Formula; Space group; System; Method; Remark; Result
cubic MgO (magnesium monoxide); No. 225; substitutional Pt on the Mg site (Pt_Mg), lowest formation energy configuration for each q; hybrid DFT (HSE06); "the supercell may bias an open shell's anisotropy; not checked against measurements"; "minimum dE_f/dε over defect orientations for biaxial tensile strain in the (001) plane, q = +1, E_F at the VBM -114 meV/%; largest (most positive) strain derivative of the formation energy among defect orientations, (001) biaxial tension, charge state +1, Fermi level at the valence band maximum 15 meV/%; minimum ∂E_form/∂ε over orientations, uniaxial tension along [110] with lateral relaxation, charge state +1, Fermi level at E_v -55 meV/%; formation energy change per unit tensile strain under [110] uniaxial stress, highest value over orientations, q = +1, E_F at the valence band maximum 7 meV/%"
amorphous SiO2 with 4.1 OH per nm²; -; "reaction O-H* + InMe3 → O-InMe2* + CH4 (InMe3 = trimethylindium) at a full inhibitor layer of (dimethylamino)trimethylsilane (bound by SiMe3(NMe2) + H* → SiC3H9* + C2H7N; 2.8 per nm²), less one molecule per cell,, 1.45 nm² cell, gas at 10 Pa"; transition-state theory on rev-vdW-DF2//r²SCAN+rVV10; "not checked against measurements; one patch of a glass that a learned potential made; the slab has a lower form; with estimated vibrations"; "log10(r_net / s⁻¹) per site at 150 °C, competing reactions neglected -4.1; log10(r_net / s⁻¹) per site at 250 °C, competing reactions neglected -3.7; log10(r_net / s⁻¹) per site at 350 °C, competing reactions neglected -3.4"
formation of W(HCOO)(OH)Cl2 from WO2Cl2 and HCHO via gas-phase addition; -; -; r²SCAN-D4//ωB97X-D3(BJ); "not checked against measurements; strong spin-orbit coupling is left out"; enthalpy change at 298 K from the separated reactants to the singlet activated complex of step 2 of 2 176.8 kJ mol⁻¹
gas-phase reaction Hf(N(CH3)2)4 + Si(NH2)4 → Hf(NHSi(NH2)3)(N(CH3)2)3 + HN(CH3)2; -; "second reactant: a molecular model of an amino group; surface modeled: silicon nitride"; transition-state theory with Eckart tunneling on ωB97M-V//ωB97X-D3(BJ); "not checked against measurements; another of the model's groups binds in the highest saddle, which may lie too low; overstated, as the saddle lies below the reactants"; "log₁₀ of the rate coefficient in cm³ molecule⁻¹ s⁻¹ at 100 °C in the high-pressure limit -12.7; log₁₀ of the rate coefficient in cm³ molecule⁻¹ s⁻¹ at 200 °C in the high-pressure limit -13.5; log₁₀ of the rate coefficient in cm³ molecule⁻¹ s⁻¹ at 300 °C in the high-pressure limit -13.9; log₁₀ of the rate coefficient in cm³ molecule⁻¹ s⁻¹ at 400 °C in the high-pressure limit -14.2"
aqueous Si(OH)3-OSiH3 + H3PO4 + H3O⁺ reaction (Si–O cleavage, SiO2 cluster model); -; with 3 extra water molecules treated explicitly, 1 mol L⁻¹ preassembled etchant, via an associative pathway; ωB97M-V/C-PCM//B3LYP-D4; this method missed its lab check; "ΔG_RC relative to isolated reactants (T = 25 °C) 11.7 kJ mol⁻¹; free energy of TS1 with respect to the isolated reactants at 25 °C (Si–O formation with 2 H transfers) 55.4 kJ mol⁻¹; ΔG of the first intermediate (adduct) vs. separated reactants at 25 °C 47.2 kJ mol⁻¹; Gibbs free energy of the second transition state (H transfer) relative to the separated reactants at 25 °C 79.3 kJ mol⁻¹; G(INT2, adduct) − G(separated reactants) at 25 °C 60.1 kJ mol⁻¹; TS3 free energy vs. free reactants (H transfer with Si-O bond rupture, 25 °C) 62.0 kJ mol⁻¹"
4H-carborundum; -; N-vacancy pair (N_C–V_C), 4H polytype, charge -1, on the C site with 4 Si at 1.89 Å and the C site with 4 Si at 1.88 to 1.90 Å, atom: N with 3 Si at 1.79 Å, part of the defect; r²SCAN ΔSCF; such values missed their lab check; "N 1s core-level binding energy shift relative to substitutional N on the C site in charge state +1 -2.15 eV; initial-state N 1s binding-energy shift with respect to the N_C defect with charge +1 -2.24 eV; final-state component of the N 1s CLS (vs. N_C with q = +1) 0.09 eV"
monoclinic HfO2(-111) hydroxylated to 2.3 bridged and 2.3 terminal OH groups/nm²; -; In atom (bonded to 3 C, and to O of the surface) of intact adsorbed InMe3, adsorption density 0.76 nm⁻²; r²SCAN on r²SCAN+rVV10 geometries; -; "ground-state q_Bader(In) 1.44 e; atoms-in-molecules (AIM) charge on In with the core vacancy present and its charge counted 1.79 e; ΔN_Bader of the adsorbate (core-hole state minus ground state, overestimates charge transfer) 0.23"
reaction CH2NC(CH3)NC* + O* → CHNC(CH3)NC* + OH* on the Ru(0001) surface; -; -; harmonic transition-state theory on RPBE//rev-vdW-DF2; -; "200 °C forward rate constant per site at unit coverages, log10(k/s⁻¹) 0.5; 300 °C forward rate constant per site at unit coverages, log10(k/s⁻¹) 2.7; 400 °C forward rate constant per site at unit coverages, log10(k/s⁻¹) 4.2; log10 of the reverse rate coefficient in s⁻¹ per surface site at 300 °C, for unit coverages of the reacting species 5.6"